Calculated properties

## Nb2Li2Se3S(11-20) (P3m1, trigonal), thickness t = 6.9 Å
DFT-PBEsol results
surface energy γ: 1.4 J/m^2

## HfPtNiZn (F-43m), neutral Zn-on-Pt antisite, 32-atom cell, from the pure elements
MACE-MPA-0 (machine-learned potential) results
E_f: 1.7 eV

## MoWO6 (Pm, monoclinic), two-dimensional crystal, thickness of 2 layers
HSEsol results
calculated direct gap Eg,dir: 2.955 eV

## Zr4Ru7Ge6 (Im-3m), neutral Ru vacancy (12-fold site), 34-atom cell, from the pure elements
DFT-r2SCAN results
E_f: 1.7 eV

## Zn2CdBe3Te6 (P3m1, trigonal), As_{Te} defect (site 2 of 6), site fraction 1/24
DFT-HSE06 results
calculated widest band gap in the vicinity of the Fermi level: 2.140 eV
calculated energy gap between occupied and unoccupied states: 0.000 eV

## LaScNi2Si2 (P-3m1), (11-20) surface, 4.1 Å film
DFT-PBEsol results
mean density of states in a window of roughly ±0.2 eV centred on EF: 0.867 states/eV per atom

## Sn4Ge4SeTe7 (P1, triclinic), Sn_{Te}⁰ defect (site 6 of 7), 32-atom host supercell, chemical potentials taken from the elemental phases
SG4 results
remark: doubtful: it includes the strain energy of another functional's geometry
E_f: 1.3 eV

## AlAuS2 (P2/c, monoclinic)
DFT-PBEsol results
formation energy per atom: -0.7 eV/atom